First-principles data

According to PBE0-D3(BJ), the gas-phase reaction AlH2(CH3CH(CH3)O) → AlH2(CH3) + CH3CHO has a magnitude of the imaginary frequency at the transition state of 282 cm^-1, a d(C–C) at the saddle point for the bond being cleaved of 2.316 Å, a d(Al–O) at the transition state for the bond being cleaved of 1.873 Å and a forming Al-C bond distance at the TS of 2.082 Å. At the PBE0-D3(BJ) level, the gas-phase reaction AlH2(N(CH3)2) → AlH3 + CH3NCH2 shows a magnitude of the imaginary frequency at the transition state of 490 cm^-1, a d(C–H) at the transition state for the bond being cleaved of 1.873 Å, a d(Al–N) at the transition state for the bond being cleaved of 2.001 Å and a forming Al-H bond distance at the TS of 1.692 Å. According to PBE0-D3(BJ), the gas-phase reaction Hf(OiPr)4 + HF → HfF(OiPr)3 + iPrOH has a magnitude of the imaginary frequency at the transition state of 117 cm^-1, a r‡(F···H), breaking of 1.055 Å, a r‡(Hf···O), breaking of 2.073 Å, a transition-state O-H bond length (bond being formed) of 1.310 Å and a transition-state Hf-F bond length (bond being formed) of 2.369 Å. At the PBE0-D3(BJ) level, the gas-phase reaction ZrCl3(NHiPr) → ZrCl3(NH2) + propene shows a magnitude of the imaginary frequency at the transition state of 1261 cm^-1, a r‡(C···H), breaking of 1.223 Å, a r‡(N···C), breaking of 2.444 Å and a transition-state N-H bond length (bond being formed) of 1.651 Å. At the PBE0-D3(BJ) level, the gas-phase reaction Se(NEtMe)2 → Se(NHMe)(NEtMe) + C2H4 shows a magnitude of the imaginary frequency at the transition state of 1091 cm^-1, a r‡(C···H), breaking of 1.708 Å, a r‡(N···C), breaking of 1.547 Å and a transition-state N-H bond length (bond being formed) of 1.148 Å. At the PBE0-D3(BJ) level, the gas-phase reaction Ti(OtBu)4 + HF → TiF(OtBu)3 + tBuOH shows a magnitude of the imaginary frequency at the transition state of 381 cm^-1, a r‡(F···H), breaking of 1.136 Å, a r‡(Ti···O), breaking of 1.983 Å, a transition-state O-H bond length (bond being formed) of 1.193 Å and a transition-state Ti-F bond length (bond being formed) of 2.253 Å. At the PBE0-D3(BJ) level, the gas-phase reaction Mo(NMe2)6 + H2O → Mo(NMe2)5(OH) + HNMe2 shows a magnitude of the imaginary frequency at the transition state of 263 cm^-1, a r‡(O···H), breaking of 1.280 Å, a r‡(Mo···N), breaking of 2.392 Å, a transition-state N-H bond length (bond being formed) of 1.150 Å and a transition-state Mo-O bond length (bond being formed) of 2.572 Å. According to PBE0-D3(BJ), the gas-phase reaction WCp2H2 + NH3 → WCpH2(NH2) + CpH has a magnitude of the imaginary frequency at the transition state of 1263 cm^-1, a r‡(N···H), breaking of 1.379 Å, a r‡(W···C), breaking of 3.056 Å, a transition-state C-H bond length (bond being formed) of 1.317 Å and a transition-state W-N bond length (bond being formed) of 2.111 Å. At the PBE0-D3(BJ) level, the gas-phase reaction BF3 + H2S → BF2(SH) + HF shows a magnitude of the imaginary frequency at the transition state of 899 cm^-1, a r‡(S···H), breaking of 1.672 Å, a r‡(B···F), breaking of 1.607 Å, a transition-state F-H bond length (bond being formed) of 1.134 Å and a transition-state B-S bond length (bond being formed) of 1.994 Å. At the PBE0-D3(BJ) level, the gas-phase reaction SiMe2(NMe2)2 + HF → SiMe2F(NMe2) + HNMe2 shows a magnitude of the imaginary frequency at the transition state of 232 cm^-1, a r‡(F···H), breaking of 1.393 Å, a r‡(Si···N), breaking of 1.906 Å, a transition-state N-H bond length (bond being formed) of 1.088 Å and a transition-state Si-F bond length (bond being formed) of 2.289 Å. At the PBE0-D3(BJ) level, the gas-phase reaction Sc(N(CH3)2)3 → ScH(N(CH3)2)2 + CH3NCH2 shows a magnitude of the imaginary frequency at the transition state of 232 cm^-1, a d(C–H) at the transition state for the bond being cleaved of 2.144 Å, a d(Sc–N) at the transition state for the bond being cleaved of 2.239 Å and a forming Sc-H bond distance at the TS of 1.931 Å. At the PBE0-D3(BJ) level, the gas-phase reaction Co(Me-amd)2 → Co(Me-amd)(CH3) + CH3NCNCH3 (Me-amd: N,N'-dimethylacetamidinate) (remark: a ground state's spin is unsure; a bond opens before this saddle, over an unknown barrier) shows a magnitude of the imaginary frequency at the transition state of 390 cm^-1, a d(C–C) at the saddle point for the bond being cleaved of 2.251 Å, a d(Co–N) at the transition state for the bond being cleaved of 3.612 Å and a forming Co-C bond distance at the TS of 2.123 Å.